near-interface N_C in SiO2/4H-SiC (polar faces), SiO2 on silicon-face (0001) 4H-SiC, site in the SiC 6.4 Å away from interface 1, with 4 nearest-neighbour Si by HISS (remark: one site in one model; shallow levels aren't counted) => stable charge across the gap of 4H-SiC 1 e
near-interface oxygen interstitial in Al2O3/4H-SiC(0001), C-face (000-1) 4H-SiC/a-Al2O3 interface 2, 0.4 Å on the Al2O3 side, bonded to 1 Al + 1 C in the +1 state and to 1 Al + 1 C in the 0 state by TASK (remark: one site in one model; shallow levels aren't counted) => stable charge across the gap of 4H-SiC 0.00 e